PBEsol ΔSCF on r2SCAN+rVV10 geometries run on bare (110) face of NiAl, W atom (bonded to 6 F, and to Ni of the surface) of intact adsorbed WF6, coverage 1.08 per nm² (remark: not checked against measurements; partly dissociated, with a bond stretched by over 18%; may be in another magnetic state; at best metastable, as a reacted form is lower; less sure for a transition metal in a compound) finished: ΔBE(W 4f7/2) vs. W bonded to 6 F in gas-phase WF6, after adding the work function Φ of the adsorbate-free surface = -6.64 eV
r2SCAN ΔSCF on r2SCAN+rVV10 geometries run on clean NiSi(010) (Pnma setting, b the shortest axis), W atom (bonded to 6 F, and to Si of the surface) of intact adsorbed WF6, coverage 0.89 per nm² (remark: not checked against measurements; the thin slab distorts; the surface is metastable, as it has a lower form; partly dissociated, with a bond stretched by over 18%; at best metastable, as a reacted form is lower; less sure for a transition metal in a compound) finished: ΔBE(W 4f7/2) vs. W bonded to 6 F in gas-phase WF6, after adding the work function Φ of the adsorbate-free surface = -7.17 eV, tungsten 4f7/2 chemical shift (initial-state part, relative to tungsten bonded to 6 F in WF6 vapour, after adding the work function of the surface without adsorbates) = -2.45 eV, core-hole screening part of ΔE_B(W 4f7/2) relative to W coordinated by 6 F in WF6(g), with the adsorbate-free work function Φ added = -4.72 eV